Simulation summary

Formula & Symmetry & Case & Theory & Hole eff. mass (directional harmonic avg.) [m_e] \\
\hline
Ag2InF5 & Cmcm & +1% biaxial strain in the (010) plane, other dimensions held & GGA-PBEsol & 3.207 \\